| formula | space group | system | theory | result |
|---|---|---|---|---|
| Ag$_3$Au$_3$InSn | P$\bar{6}$m2, No. 187 | (1+1) SL | r²SCAN+D3(BJ) | calculated energy band gap 0.00 eV |
| Heusler VFe$_2$Al | - | - | PET-OMat-S (machine-learned potential) | enthalpy of formation -0.43 eV/atom |